DFT results

We ran r²SCAN+rVV10 on Ti4IrNi3 (R-3m) (+1.6% biaxial strain in the (0001) plane, other dimensions held) and found that its density of states within about 0.2 eV of the Fermi level is 1.195 states/eV per atom, its energy relative to the unstrained cell is 9.133 meV/atom and its mean in-plane stress, positive in tension is 6.384 GPa.

When Hf2W7 (P-3m1) (biaxially strained by -3% in the (0001) plane, cell otherwise fixed) is calculated with r2SCAN meta-GGA, the density of states within about 0.2 eV of the Fermi level is 0.592 states/eV per atom and the mean in-plane stress, positive in tension is -19.19 GPa.

When Pt5Ag3 (Amm2) is calculated with HSE06 hybrid DFT, the density of states within about 0.2 eV of the Fermi level is 0.573 states/eV per atom.

We ran DFT-LDA on orthorhombic SrCuO2 (+2% strain applied along the [010] axis) and found that its density of states within about 0.2 eV of the Fermi level is 0.776 states/eV per atom and its largest spin moment on one atom is 0.000 μB.

When HfFeNi6 (P4/mmm) (+1% strain applied along the [001] axis) is calculated with r2SCAN meta-GGA, the density of states within about 0.2 eV of the Fermi level is 0.531 states/eV per atom, the spin polarisation near the Fermi level is -65.08 % and the largest spin moment on one atom is 3.274 μB.

When HfTaV2C4 (C2/m) (+1.5% strain applied along the [100] axis) is calculated with DFT (PBEsol) (remark: doubtful: the average over energy may be far from the value at the Fermi level itself, and can even change the other way), the density of states within about 0.2 eV of the Fermi level is 0.416 states/eV per atom.

When InGeSb (Cm) is calculated with DFT (PBEsol), the density of states within about 0.2 eV of the Fermi level is 0.402 states/eV per atom.

We ran r2SCAN meta-GGA on Cu7Cd (Fm-3m) (at 10 gigapascals) and found that its density of states within about 0.2 eV of the Fermi level is 0.287 states/eV per atom.

We ran TM on CaTiRhP2 (I-4m2) and found that its density of states within about 0.2 eV of the Fermi level is 0.828 states/eV per atom.

We ran r2SCAN meta-GGA on RuCuCo2Al4 (I4/mmm) and found that its density of states within about 0.2 eV of the Fermi level is 0.303 states/eV per atom, its shear modulus (Hill average) is 112.0 GPa, its Young's modulus (Hill average) is 280.1 GPa, its elastic constant C11 is 334.2 GPa, its elastic constant C12 is 94.30 GPa and its elastic constant C13 is 144.5 GPa.

We ran r2SCAN meta-GGA on UPdAl (P-62m) and found that its density of states within about 0.2 eV of the Fermi level is 1.090 states/eV per atom, its spin polarisation near the Fermi level is 45.20 % and its largest spin moment on one atom is 2.380 μB.

When In2BiSe (R-3m) is calculated with DFT (PBEsol) (remark: doubtful), the density of states within about 0.2 eV of the Fermi level is 0.405 states/eV per atom.

When Lu4Co2NiZn (R-3m) (on the lattice of Sc4Co2NiZn) is calculated with r2SCAN meta-GGA, the density of states within about 0.2 eV of the Fermi level is 0.617 states/eV per atom, the shear modulus (Hill average) is 60.73 GPa, the Young's modulus (Hill average) is 161.6 GPa, the elastic constant C11 is 244.1 GPa, the elastic constant C12 is 121.4 GPa and the elastic constant C13 is 111.4 GPa.

We ran r2SCAN meta-GGA on Zr2IrCo3Si4 (P-4m2) and found that its density of states within about 0.2 eV of the Fermi level is 0.472 states/eV per atom.

When Heusler TiNi2Ga (Fm-3m) is calculated with r2SCAN meta-GGA, the density of states within about 0.2 eV of the Fermi level is 0.793 states/eV per atom, the mean Fermi velocity is 3.026 10⁵ m/s, the shear modulus (Hill average) is 60.37 GPa, the Young's modulus (Hill average) is 163.3 GPa, the elastic constant C11 is 220.5 GPa and the elastic constant C12 is 166.0 GPa.

We ran r2SCAN meta-GGA on Ta2MnRu3 (P4/mmm) and found that its density of states within about 0.2 eV of the Fermi level is 0.373 states/eV per atom, its spin polarisation near the Fermi level is 14.53 % and its largest spin moment on one atom is 3.973 μB.

When YCd2Al2 (I4/mmm) is calculated with HSE06 hybrid DFT, the density of states within about 0.2 eV of the Fermi level is 0.198 states/eV per atom.

We ran rSCAN on HfMn2Sb2 (I4/mmm) and found that its density of states within about 0.2 eV of the Fermi level is 0.541 states/eV per atom, its spin polarisation near the Fermi level is -14.16 % and its largest spin moment on one atom is 3.567 μB.

We ran DFT (PBEsol) on CrPt (Pmma) (remark: not the ground state; doubtful) and found that its density of states within about 0.2 eV of the Fermi level is 0.915 states/eV per atom, its mean Fermi velocity is 2.783 10⁵ m/s, its shear modulus (Hill average) is 152.2 GPa, its Young's modulus (Hill average) is 389.8 GPa, its Poisson's ratio (Hill average) is 0.281 and its longitudinal speed of sound in a polycrystal is 5.630 km/s.

When Ti (Fm-3m) is calculated with DFT-LDA, the density of states within about 0.2 eV of the Fermi level is 1.580 states/eV per atom and the mean Fermi velocity is 3.784 10⁵ m/s.

When CaPtGe2 (R-3m) is calculated with vdW-DF3-opt1, the density of states within about 0.2 eV of the Fermi level is 0.323 states/eV per atom and the mean Fermi velocity is 7.168 10⁵ m/s.

When Al2GaP2As (I4mm) is calculated with r2SCAN meta-GGA, the density of states within about 0.2 eV of the Fermi level is 0.383 states/eV per atom.

We ran r²SCAN+rVV10 on PdNiSb4 (P4/mmm) and found that its density of states within about 0.2 eV of the Fermi level is 0.304 states/eV per atom.

When PdNiSn (P4/nmm) is calculated with DFT-LDA, the density of states within about 0.2 eV of the Fermi level is 0.260 states/eV per atom.